DFT results

transition-state theory on PBEsol with r²SCAN+rVV10's prefactor run on lone Ir atom adsorbed on Cu(111) with both in-plane lattice constants expanded by 1.5% (remark: not checked against measurements; functionals disagree on its spin) finished: adatom hop rate per path along the easy diffusion direction at 25 °C = 4.9e+10 s⁻¹
transition-state theory on PBEsol with r²SCAN+rVV10's prefactor run on Mo monomer on Ru(0001) with a quarter of the first-layer atoms replaced by Pt (remark: not checked against measurements; the added element's arrangement is assumed) finished: adatom hop rate per path along the easy diffusion direction at 25 °C = 9.5e-08 s⁻¹, adatom hop rate per path along the easy diffusion direction at 100 °C = 0.00075 s⁻¹, adatom hop rate per path along the easy diffusion direction at 250 °C = 21 s⁻¹, adatom hop rate per path along the easy diffusion direction at 400 °C = 6000 s⁻¹
transition-state theory on RPBE with r²SCAN+rVV10's prefactor run on individual O atom on the (110) surface of W (remark: the same calculation in r2SCAN+rVV10 missed its lab check on barriers) finished: adatom hop rate per path along the easy diffusion direction at 25 °C = 300000 s⁻¹, adatom hop rate per path along the easy diffusion direction at 100 °C = 9.3e+06 s⁻¹, adatom hop rate per path along the easy diffusion direction at 250 °C = 4.6e+08 s⁻¹, adatom hop rate per path along the easy diffusion direction at 400 °C = 4e+09 s⁻¹
transition-state theory on r²SCAN+rVV10 run on adsorbed Mo monomer on C-modified Rh(111) (¼ ML C) (remark: not checked against measurements; the slab's magnetism may be an artefact; the added element's arrangement is assumed; the prefactor is assumed, and may be tenfold off) finished: adatom hop rate per path along the easy diffusion direction at 25 °C = 1.5e-12 s⁻¹, adatom hop rate per path along the easy diffusion direction at 100 °C = 1.7e-07 s⁻¹, adatom hop rate per path along the easy diffusion direction at 250 °C = 0.10 s⁻¹, adatom hop rate per path along the easy diffusion direction at 400 °C = 180 s⁻¹